Task: estimate the RPBE//r²SCAN+rVV10 result for the etch reaction GaF3(s) + CF3COOH(g) → GaF2(CF3COO)(g) + HF(g) of bulk GaF3 (R-3c) (remark: only r2SCAN+rVV10 has a lab check's verdict).
Answer: overall ΔE per removed atom 0.99 eV